Computed values

- CsIr2As2 (space group I4/mmm, #139): r²SCAN 5p-projected electron count per Cs site in the occupied bands 5.9, centroid of the occupied Cs 5p PDOS (EF = 0) -10.23 eV, 5d-projected electron count per Ir site in the occupied bands 7.9, centroid of the occupied Ir 5d PDOS (EF = 0) -3.67 eV, 4s-projected electron count per As site in the occupied bands 1.7, centroid of the occupied As 4s PDOS (EF = 0) -12.17 eV
- KTl3Zn2F8 (space group P-3m1, #164): r²SCAN 3d-projected electron count per Zn site in the occupied bands 9.9, VBM-referenced center of mass of the occupied Zn 3d partial DOS -3.10 eV, 2p-projected electron count per F site in the occupied bands 5.7, VBM-referenced center of mass of the occupied F 2p partial DOS -2.18 eV
- CaMn3Al9 (space group C2/m, #12): r²SCAN 3d-projected electron count per Mn site in the occupied bands 5.9, centroid of the occupied Mn 3d PDOS (EF = 0) -2.47 eV, 3p-projected electron count per Al site in the occupied bands 2.3, centroid of the occupied Al 3p PDOS (EF = 0) -3.79 eV
- BaReN3 (space group C2/c, #15): r²SCAN 5p-projected electron count per Ba site in the occupied bands 6.0, VBM-referenced center of mass of the occupied Ba 5p partial DOS -11.38 eV, 5d-projected electron count per Re site in the occupied bands 4.4, VBM-referenced center of mass of the occupied Re 5d partial DOS -4.14 eV, 2p-projected electron count per N site in the occupied bands 4.2, VBM-referenced center of mass of the occupied N 2p partial DOS -2.35 eV
- Ni3Pt2Al4 (space group C2/m, #12): r²SCAN 3d-projected electron count per Ni site in the occupied bands 8.9, centroid of the occupied Ni 3d PDOS (EF = 0) -1.93 eV, 5d-projected electron count per Pt site in the occupied bands 9.0, centroid of the occupied Pt 5d PDOS (EF = 0) -4.67 eV, 3p-projected electron count per Al site in the occupied bands 2.3, centroid of the occupied Al 3p PDOS (EF = 0) -4.78 eV
- Au7Zn2Ga2 (space group C2/m, #12): r²SCAN 4p-projected electron count per Ga site in the occupied bands 2.4, centroid of the occupied Ga 4p PDOS (EF = 0) -3.93 eV
- HfPd4Zn3 (space group Pmma, #51): r²SCAN 5d-projected electron count per Hf site in the occupied bands 3.1, centroid of the occupied Hf 5d PDOS (EF = 0) -3.22 eV, 4d-projected electron count per Pd site in the occupied bands 9.4, centroid of the occupied Pd 4d PDOS (EF = 0) -3.62 eV, 3d-projected electron count per Zn site in the occupied bands 10, centroid of the occupied Zn 3d PDOS (EF = 0) -7.51 eV
- Sr4SiAs4 (space group P-43n, #218): r2SCAN+rVV10 3p-projected electron count per Si site in the occupied bands 2.6, 4s-projected electron count per As site in the occupied bands 1.7, VBM-referenced center of mass of the occupied As 4s partial DOS -9.65 eV, 4p-projected electron count per As site in the occupied bands 4.6, VBM-referenced center of mass of the occupied As 4p partial DOS -1.44 eV
- Y6RuGa2 (space group P-62m, #189): r²SCAN 4d-projected electron count per Y site in the occupied bands 2.0, centroid of the occupied Y 4d PDOS (EF = 0) -1.41 eV, 4d-projected electron count per Ru site in the occupied bands 7.5, centroid of the occupied Ru 4d PDOS (EF = 0) -1.91 eV, 4s-projected electron count per Ga site in the occupied bands 1.2, centroid of the occupied Ga 4s PDOS (EF = 0) -6.08 eV
- K2Nd(NO3)5·2H2O (space group Fdd2, #43): r²SCAN 1s-projected electron count per H site in the occupied bands 0.4, VBM-referenced center of mass of the occupied H 1s partial DOS -6.47 eV, 2p-projected electron count per O site in the occupied bands 4.5, VBM-referenced center of mass of the occupied O 2p partial DOS -2.99 eV
- CoNi2Pd (space group R3m, #160): r²SCAN 3d-projected electron count per Co site in the occupied bands 7.7, centroid of the occupied Co 3d PDOS (EF = 0) -3.05 eV, 3d-projected electron count per Ni site in the occupied bands 8.8, centroid of the occupied Ni 3d PDOS (EF = 0) -2.21 eV, 4d-projected electron count per Pd site in the occupied bands 9.3, centroid of the occupied Pd 4d PDOS (EF = 0) -3.37 eV
- Sr2GaSnTe5 (space group Cmc2_1, #36): r2SCAN+rVV10 5s-projected electron count per Te site in the occupied bands 1.8, centroid of the occupied Te 5s PDOS (EF = 0) -10.87 eV, 5p-projected electron count per Te site in the occupied bands 4.7, centroid of the occupied Te 5p PDOS (EF = 0) -2.22 eV
- Cu4TeSe2S (space group I-4): r²SCAN 3d-projected electron count per Cu site in the occupied bands 9.6, centroid of the occupied Cu 3d PDOS (EF = 0) -2.69 eV, 5s-projected electron count per Te site in the occupied bands 1.8, centroid of the occupied Te 5s PDOS (EF = 0) -11.45 eV, 5p-projected electron count per Te site in the occupied bands 4.4, centroid of the occupied Te 5p PDOS (EF = 0) -2.91 eV
- BiTeSe4 (space group P2/m, #10): r2SCAN+rVV10 6s-projected electron count per Bi site in the occupied bands 1.9, centroid of the occupied Bi 6s PDOS (EF = 0) -10.48 eV, 6p-projected electron count per Bi site in the occupied bands 2.4, 5s-projected electron count per Te site in the occupied bands 1.9, centroid of the occupied Te 5s PDOS (EF = 0) -11.61 eV, 5p-projected electron count per Te site in the occupied bands 3.2
- K2AuNbSe4 (space group Fddd): r2SCAN+rVV10 3p-projected electron count per K site in the occupied bands 6.0, VBM-referenced center of mass of the occupied K 3p partial DOS -13.76 eV, 5d-projected electron count per Au site in the occupied bands 9.6, VBM-referenced center of mass of the occupied Au 5d partial DOS -3.70 eV, 4d-projected electron count per Nb site in the occupied bands 4.1, 4p-projected electron count per Se site in the occupied bands 4.6
- NaCa3PtO6 (space group R-3c, #167): r²SCAN 5d-projected electron count per Pt site in the occupied bands 7.4, centroid of the occupied Pt 5d PDOS (EF = 0) -4.57 eV, 2p-projected electron count per O site in the occupied bands 5.2, centroid of the occupied O 2p PDOS (EF = 0) -2.53 eV
- Na2MnAuBr6 (space group P1, #1): r2SCAN+U+rVV10 3d-projected electron count per Mn site in the occupied bands 5.2, VBM-referenced center of mass of the occupied Mn 3d partial DOS -3.91 eV, 5d-projected electron count per Au site in the occupied bands 9.6, VBM-referenced center of mass of the occupied Au 5d partial DOS -2.19 eV, 4p-projected electron count per Br site in the occupied bands 5.5, VBM-referenced center of mass of the occupied Br 4p partial DOS -2.09 eV
- DyAl3Cl12 (space group P3_112, #151): r2SCAN+rVV10 5d-projected electron count per Dy site in the occupied bands 1.6, 3p-projected electron count per Al site in the occupied bands 1.4, 3p-projected electron count per Cl site in the occupied bands 5.4, VBM-referenced center of mass of the occupied Cl 3p partial DOS -1.83 eV
- LaNi3Zn9 (space group C2/m, #12): r²SCAN 5d-projected electron count per La site in the occupied bands 3.2, centroid of the occupied La 5d PDOS (EF = 0) -2.42 eV, 4f-projected electron count per La site in the occupied bands 0.2, centroid of the occupied La 4f PDOS (EF = 0) -2.02 eV, 3d-projected electron count per Ni site in the occupied bands 9.0, centroid of the occupied Ni 3d PDOS (EF = 0) -1.76 eV
- LaSi5 (space group C2/m, #12): r²SCAN 5d-projected electron count per La site in the occupied bands 2.2, centroid of the occupied La 5d PDOS (EF = 0) -3.00 eV, 4f-projected electron count per La site in the occupied bands 0.2, centroid of the occupied La 4f PDOS (EF = 0) -1.80 eV, 3p-projected electron count per Si site in the occupied bands 2.7, centroid of the occupied Si 3p PDOS (EF = 0) -3.76 eV
- SrCa3Ti4O12 (space group Pm, #6): r²SCAN 3d-projected electron count per Ti site in the occupied bands 2.0, VBM-referenced center of mass of the occupied Ti 3d partial DOS -3.08 eV, 2p-projected electron count per O site in the occupied bands 5.1, VBM-referenced center of mass of the occupied O 2p partial DOS -2.03 eV
- Hf5ZrIn6 (space group Cmmm): r²SCAN 5p-projected electron count per In site in the occupied bands 2.3, centroid of the occupied In 5p PDOS (EF = 0) -3.13 eV
- LaPdAl3 (space group I4mm, #107): r²SCAN 5d-projected electron count per La site in the occupied bands 2.2, centroid of the occupied La 5d PDOS (EF = 0) -2.00 eV, 4f-projected electron count per La site in the occupied bands 0.1, centroid of the occupied La 4f PDOS (EF = 0) -1.56 eV, 4d-projected electron count per Pd site in the occupied bands 9.3, centroid of the occupied Pd 4d PDOS (EF = 0) -3.67 eV
- C16H13BrO4 (space group P-1, #2): r2SCAN+rVV10 4p-projected electron count per Br site in the occupied bands 5.0, VBM-referenced center of mass of the occupied Br 4p partial DOS -2.46 eV
- CrN (space group I41md): r²SCAN 3d-projected electron count per Cr site in the occupied bands 4.6, centroid of the occupied Cr 3d PDOS (EF = 0) -3.32 eV, 2p-projected electron count per N site in the occupied bands 4.0, centroid of the occupied N 2p PDOS (EF = 0) -5.70 eV
- Ni3Ga2Al (space group P4/mmm, #123): r²SCAN 3p-projected electron count per Al site in the occupied bands 2.4, centroid of the occupied Al 3p PDOS (EF = 0) -4.66 eV
- ScZr2NiCu2In3 (space group Amm2, #38): r²SCAN 3d-projected electron count per Sc site in the occupied bands 1.9, centroid of the occupied Sc 3d PDOS (EF = 0) -1.83 eV, 4d-projected electron count per Zr site in the occupied bands 3.1, centroid of the occupied Zr 4d PDOS (EF = 0) -1.94 eV, 3d-projected electron count per Ni site in the occupied bands 8.9, centroid of the occupied Ni 3d PDOS (EF = 0) -1.94 eV
- RbZnAuSe2 (space group Cmme, #67): r2SCAN+rVV10 4p-projected electron count per Rb site in the occupied bands 6.0, VBM-referenced center of mass of the occupied Rb 4p partial DOS -11.57 eV, 3d-projected electron count per Zn site in the occupied bands 10, VBM-referenced center of mass of the occupied Zn 3d partial DOS -6.89 eV, 5d-projected electron count per Au site in the occupied bands 9.6, VBM-referenced center of mass of the occupied Au 5d partial DOS -3.44 eV
- Y3Ni2Ge2 (space group Immm): r²SCAN 4d-projected electron count per Y site in the occupied bands 2.0, centroid of the occupied Y 4d PDOS (EF = 0) -2.10 eV, 3d-projected electron count per Ni site in the occupied bands 8.9, centroid of the occupied Ni 3d PDOS (EF = 0) -1.88 eV, 4s-projected electron count per Ge site in the occupied bands 1.4, centroid of the occupied Ge 4s PDOS (EF = 0) -8.73 eV
- Mg7Rh3 (space group C2/m, #12): r²SCAN 4d-projected electron count per Rh site in the occupied bands 9.0, centroid of the occupied Rh 4d PDOS (EF = 0) -2.19 eV
- Ni6GeS2 (space group I4mm, #107): r²SCAN 3p-projected electron count per S site in the occupied bands 4.6, centroid of the occupied S 3p PDOS (EF = 0) -5.70 eV
- C14H14Br4Hg2S2 (space group C2/c, #15): r2SCAN+rVV10 5d-projected electron count per Hg site in the occupied bands 9.9, VBM-referenced center of mass of the occupied Hg 5d partial DOS -5.65 eV, 2p-projected electron count per C site in the occupied bands 3.2, 1s-projected electron count per H site in the occupied bands 0.7, VBM-referenced center of mass of the occupied H 1s partial DOS -5.22 eV, 3p-projected electron count per S site in the occupied bands 4.1